First-principles data

## PrICl2 (P21/m)
r2SCAN+rVV10 results
distance to the next valence band: 0.15 eV

## TmBi2O4I (P4/mmm)
r²SCAN results
distance to the next valence band: 0.22 eV

## C15H10N4O2 (P-1)
r2SCAN+rVV10 results
distance to the next valence band: 0.15 eV

## Cs2CaCdBr6 (P-3m1)
r2SCAN+rVV10 results
distance to the next valence band: 0.00 eV